a free-standing (-101) film of 8 cation layers cut from monoclinic (P21/c) ZrO2, with 3 NH3 taken up on each face per 35 Å² cell / r2SCAN+rVV10 (remark: not checked against measurements; the lowest empty level may be a vacuum state; some molecules are loosely bound and turn easily; sensitive to the arrangement of H; the k-mesh can miss a band edge) / electron affinity (face with the higher vacuum level): 1.06 eV / electron affinity (face with the lower vacuum level): 0.58 eV / calculated band gap (counting any surface states): 3.7 eV
isolated slab with 6 metal-atom layers built from bulk ferroelectric Pca21 HfO2 in the (101) orientation, polarization along c, 1 OH⁻ adsorbed on the positive surface and 1 H⁺ on the negative surface per 36 Å² cell / one-shot HSE06 on r2SCAN+rVV10 orbitals and geometries (remark: not checked against measurements; sensitive to the arrangement of H; the k-mesh can miss a band edge) / electron affinity (from the bulk band edge, polarization's positive face): 0.98 eV / electron affinity (from the bulk band edge, polarization's negative face): 0.85 eV
isolated slab with 4 metal-atom layers built from bulk ferroelectric Pca21 Hf0.5Zr0.5O2 in the (010) orientation, polar axis along c, alternating Hf and Zr planes, 2 H2O adsorbed per 27 Å² surface cell on each side / HSE06 on r2SCAN+rVV10 geometries (remark: not checked against measurements; sensitive to the arrangement of H; the k-mesh can miss a band edge) / electron affinity (from the bulk band edge, mean of both faces): 2.08 eV
β-Ga2O3(100) slab in vacuum (2 cation layers, bulk space group C2/m), indexing cell: 12.2 × 3.0 × 5.8 Å, adsorbates: none / r2SCAN+rVV10 (remark: not checked against measurements; the k-mesh can miss a band edge) / electron affinity (from the bulk band edge, mean of both faces): 4.46 eV